DFT results

Compound & Space group & Case & Method & Remark & Result \\
\hline
alpha-Al$_2$O$_3$ & R$\bar{3}$c & hydrogen interstitial defect, net spin 0 μB at charge +1 and 1 μB at charge 0 & HSE & one charge is never the lowest (negative U); one vibration describes it poorly; such values missed their lab check & Huang Rhys factor (charge +1, from the geometry of charge 0) 27; effective phonon energy (charge +1, along the +1/0 configuration coordinate) 164 meV; effective phonon energy (charge 0, along the +1/0 configuration coordinate) 73 meV \\
wurtzite GaN & P63mc & interstitial Au, net spin 0 μB at charge +1 and 1 μB at charge 0, in a metastable form at charge +1 & DD-r²SCAN & one vibration describes it poorly; such values missed their lab check & Huang Rhys factor (charge +1, from the geometry of charge 0) 54; effective phonon energy (charge +1, along the +1/0 configuration coordinate) 15 meV; effective phonon energy (charge 0, along the +1/0 configuration coordinate) 21 meV; emission width at 0 K (hole capture at charge 0) 0.35 eV \\
InGaZnO$_4$ & P2/m & phosphorus-on-oxygen substitution, with its cations ordered, on the O site with 2 Ga + 2 Zn neighbours at a mean 2.03 Å, net spin 0 μB at charge +1 and 1 μB at charge 0, in a metastable form at charge +1 & HSE & one charge is never the lowest (negative U); one vibration describes it poorly; such values missed their lab check & Huang Rhys factor (charge +1, from the geometry of charge 0) 40; effective phonon energy (charge +1, along the +1/0 configuration coordinate) 32 meV; effective phonon energy (charge 0, along the +1/0 configuration coordinate) 20 meV; emission width at 0 K (hole capture at charge 0) 0.34 eV \\
monoclinic HfO2 & P21/c & vacancy of Hf, net spin 0 μB at charge 0 and 1 μB at charge -1 & DD-r²SCAN & a lower electronic state was found; one vibration describes it poorly; such values missed their lab check & Huang Rhys factor (charge 0, from the geometry of charge -1) 38; effective phonon energy (charge 0, along the 0/-1 configuration coordinate) 65 meV; Huang Rhys factor (charge -1, from the geometry of charge 0) 140; effective phonon energy (charge -1, along the 0/-1 configuration coordinate) 29 meV \\
quartz (SiO$_2$) & P3$_2$21 & silicon vacancy defect, net spin 1 μB at charge -3 and 0 μB at charge -4, in a metastable form at charge -4 & HISS & an unsure charge correction; one vibration describes it poorly; from an extrapolated curve; such values missed their lab check & Huang Rhys factor (charge -3, from the geometry of charge -4) 120 \\
beta-Si3N4 & P63/m & Rh on Si's site, net spin 1 μB at charge -2 and 0 μB at charge -3, in a metastable form at charge -2 & r²SCAN & one charge is never the lowest (negative U); the spin is unsure; a lower electronic state was found; one vibration describes it poorly; such values missed their lab check & Huang Rhys factor (charge -2, from the geometry of charge -3) 45; effective phonon energy (charge -2, along the -2/-3 configuration coordinate) 34 meV; Huang Rhys factor (charge -3, from the geometry of charge -2) 27; effective phonon energy (charge -3, along the -2/-3 configuration coordinate) 42 meV \\
diamond cubic Si & Fd$\bar{3}$m & gallium on a lattice site next to a carbon interstitial defect, net spin 0 μB at charge +1 and 1 μB at charge 0, in a metastable form at charge 0 & DD-r²SCAN & it has rearranged away from the named sites; one vibration describes it poorly; from an extrapolated curve; such values missed their lab check & Huang Rhys factor (charge 0, from the geometry of charge +1) 37 \\
monoclinic ZrO$_2$ & P2$_1$/c & lithium-on-zirconium substitution, net spin 0 μB at charge -1 and 1 μB at charge -2 & DD-r²SCAN & one charge is never the lowest (negative U); one vibration describes it poorly; from an extrapolated curve; such values missed their lab check & Huang Rhys factor (charge -1, from the geometry of charge -2) 30; Huang Rhys factor (charge -2, from the geometry of charge -1) 110 \\
hexagonal La$_2$O$_3$ & - & lanthanum vacancy defect, net spin 0 μB at charge -1 and 1 μB at charge -2, in a metastable form at charge -2 & HSE & a lower electronic state was found; one charge is never the lowest (negative U); one vibration describes it poorly; such values missed their lab check & Huang Rhys factor (charge -1, from the geometry of charge -2) 44; effective phonon energy (charge -1, along the -1/-2 configuration coordinate) 60 meV; Huang Rhys factor (charge -2, from the geometry of charge -1) 130; effective phonon energy (charge -2, along the -1/-2 configuration coordinate) 24 meV \\
β-Ga2O3 & C2/m & interstitial C, net spin 1 μB at charge +3 and 0 μB at charge +2, in a metastable form at charge +2 & HSE & one charge is never the lowest (negative U); a lower electronic state was found; one vibration describes it poorly; such values missed their lab check & Huang Rhys factor (charge +3, from the geometry of charge +2) 62; effective phonon energy (charge +3, along the +3/+2 configuration coordinate) 31 meV; Huang Rhys factor (charge +2, from the geometry of charge +3) 48; effective phonon energy (charge +2, along the +3/+2 configuration coordinate) 38 meV \\
4H-SiC & P6$_3$mc & boron interstitial defect, net spin 0 μB at charge +3 and 1 μB at charge +2, in a metastable form at charge +2 & DD-r²SCAN & one vibration describes it poorly; from an extrapolated curve; such values missed their lab check & Huang Rhys factor (charge +2, from the geometry of charge +3) 28 \\
sinoite (Si$_2$N$_2$O) & - & hydrogen interstitial defect, net spin 1 μB at charge 0 and 0 μB at charge -1 & HISS & one charge is never the lowest (negative U); one vibration describes it poorly; such values missed their lab check & Huang Rhys factor (charge 0, from the geometry of charge -1) 50; effective phonon energy (charge 0, along the 0/-1 configuration coordinate) 51 meV; Huang Rhys factor (charge -1, from the geometry of charge 0) 22; effective phonon energy (charge -1, along the 0/-1 configuration coordinate) 106 meV; emission width at 0 K (hole capture at charge -1) 0.67 eV \\
wurtzite AlN & P6$_3$mc & hydrogen interstitial defect, net spin 0 μB at charge +1 and 1 μB at charge 0, in a metastable form at charge +1 & r²SCAN & one charge is never the lowest (negative U); one vibration describes it poorly; such values missed their lab check & Huang Rhys factor (charge +1, from the geometry of charge 0) 16; effective phonon energy (charge +1, along the +1/0 configuration coordinate) 219 meV; effective phonon energy (charge 0, along the +1/0 configuration coordinate) 69 meV \\
ordered Hf$_{0.5}$Zr$_{0.5}$O$_2$ & Pc & magnesium-on-hafnium substitution, net spin 0 μB at charge 0 and 1 μB at charge -1 & HISS & the same atoms are lower as another defect; one charge is never the lowest (negative U); one vibration describes it poorly; from an extrapolated curve; such values missed their lab check & Huang Rhys factor (charge 0, from the geometry of charge -1) 45; Huang Rhys factor (charge -1, from the geometry of charge 0) 130 \\